Calculated properties

Task: estimate the hybrid DFT (HSE06) result for Zn substituting for In in Ag2In2SSe3 (space group C2) (1 in 8).
Answer: calculated widest gap near the Fermi level 1.104 eV and calculated gap between filled and empty levels 0.000 eV

Q: What does N12 give for a neutral vacancy on the Ge sublattice (V_Ge) (site 1 of 2) in Ge₂HfO₈Si (space group No. 6) (pure-element reservoirs, 48-atom supercell) (remark: doubtful: it includes the strain energy of another functional's geometry)?
A: The formation energy is 11.5 eV.

Q: What does DFT (LDA) give for a neutral vacancy on the N sublattice (v_N) (site 1 of 3) in Br₂N₃S₂V (space group No. 2) (cell size N_atoms = 32)?
A: The calculated gap between filled and empty levels is 0.151 eV.

Q: What does r²SCAN+D4+SOC give for an Ag-for-Zn substitution (Ag_Zn) in defect chalcopyrite Ga₂Se₄Zn (1 out of 5) (remark: doubtful: it includes the strain energy of another functional's geometry)?
A: The substitution energy is 2.2 eV.